Computed values

1. Pd3Au2Ge in Cmmm: DFT-r2SCAN average volume per atom 15.8 Å^3/atom
2. Ba12V4O19 in C2/m: r2SCAN+U average volume per atom 17.9 Å^3/atom
3. Y10Al3Sb3 in P-62m: DFT-r2SCAN average volume per atom 27.7 Å^3/atom
4. BaIn3Bi4 in C2/m: r2SCAN+rVV10 average volume per atom 32.6 Å^3/atom
5. CrRh6Pt in P4/mmm: DFT-r2SCAN average volume per atom 13.8 Å^3/atom
6. Ce2OCl3 in C2/m: r2SCAN+U average volume per atom 25.3 Å^3/atom
7. Sc3MgNi4 in R-3m: DFT-r2SCAN average volume per atom 15.1 Å^3/atom
8. TlLaCdCl6 in P-31c: r2SCAN+rVV10 average volume per atom 31.7 Å^3/atom
9. NiRu2Pt in Pmm2: DFT-r2SCAN average volume per atom 13.3 Å^3/atom
10. RhPt2 in P-3m1: DFT-r2SCAN average volume per atom 14.9 Å^3/atom
11. Cs3(B12H12)Cl in R-3m: DFT-r2SCAN average volume per atom 13.1 Å^3/atom
12. CeBi2Cu2O4S2 in I4/mmm: DFT-r2SCAN average volume per atom 15.6 Å^3/atom
13. ordered Hg0.25Cd0.75Br2 in R-3m: r2SCAN+rVV10 average volume per atom 29.0 Å^3/atom
14. Mg4PtAu2 in R-3m: DFT-r2SCAN average volume per atom 18.5 Å^3/atom
15. Mo2Fe3Si in P6_3/mmc: DFT-r2SCAN average volume per atom 12.7 Å^3/atom
16. FeRh5Al6 in Immm: DFT-r2SCAN average volume per atom 12.9 Å^3/atom